MgSc7 (space group P-6m2, #187), -2.4% (0001) biaxial strain
functional: PBEsol
electronic DOS in a window of about ±0.2 eV centered on the Fermi energy: 1.888 states/eV per atom

ordered Cs0.5K0.5F (space group P4/mmm, #123), in the unit cell of CsRbF2
functional: r2SCAN+D3(BJ)
calculated band gap: 5.63 eV

BiInBr6, sheet, +2.4% biaxial strain in its plane
functional: PBEsol
strain energy per atom: 3.069 meV/atom
mean in-plane 2D stress (positive = tensile): 0.433 N/m

ordered InTe0.5Se0.25S0.25 (space group P3m1, #156), P3m1 atomic arrangement with 0% mixed pairs
functional: LDA
remark: doubtful: the gap is so narrow that the bands may be crossed or inverted
calculated band gap: 0.14 eV

TiO (space group P63/mmc, #194)
functional: LDA
formation energy: -2.93 eV atom⁻¹
measured: TiO (phase not stated): formation enthalpy -543 kJ/mol, or -2.81 eV/atom (298 K)

Sn2CGe (space group P3m1, #156)
functional: r²SCAN
electronic DOS in a window of about ±0.2 eV centered on the Fermi energy: 0.161 states/eV per atom
average Fermi velocity: 4.008 10⁵ m/s

PbTiO2Te (space group I4mm)
functional: PBE
electronic DOS in a window of about ±0.2 eV centered on the Fermi energy: 0.277 states/eV per atom

GeSi3C4 (space group R3m), at 10 GPa
functional: PBEsol
cell length a: 2.881 Å
c: 34.51 Å
ρ: 4.114 g/cm³
mean nearest-neighbor separation: 1.804 Å
shortest center-to-vertex distance in the C coordination polyhedron: 1.728 Å
d_max from C to its first coordination shell: 1.963 Å